Simulation summary

## slab model of the orthorhombic Pbcn Hf₀.₅Zr₀.₅O₂ (100) surface (free-standing, 6 cation layers), indexed on a 4.9 × 5.7 × 5.2 Å cell, Hf and Zr in alternate planes, with 2 H2O taken up on each face per 30 Å² cell
HSE06 on r²SCAN+rVV10 geometries results
remark: not checked against measurements; sensitive to the arrangement of H; the k-mesh can miss a band edge
average ionization potential of the two surfaces: 8.31 eV
mean of the top- and bottom-surface EAs: 1.88 eV
calculated band gap (counting any surface states): 6.4 eV

## Pca2_1 HfO₂ (100) slab in vacuum (6 cation layers), polar axis c, 1×2 cell, bare
HSE06 on r²SCAN+rVV10 geometries results
remark: not checked against measurements; the k-mesh can miss a band edge
average ionization potential of the two surfaces: 8.39 eV
mean of the top- and bottom-surface EAs: 2.98 eV
calculated band gap (counting any surface states): 5.4 eV

## Pca2_1 ZrO₂ (111) slab in vacuum (5 cation layers), polar axis c, with 1 H2O taken up on each face and 1 × (H⁺ taken off on the positive face and H⁺ added on the negative face) per 46 Å² cell
one-shot HSE06 on r²SCAN+rVV10 orbitals and geometries results
remark: this method missed its lab check; sensitive to the arrangement of H; the k-mesh can miss a band edge
ionization energy (IE) from the bulk VBM at the face with positive polarization charge: 7.60 eV
IE from the bulk valence band edge (P⁻ face): 7.57 eV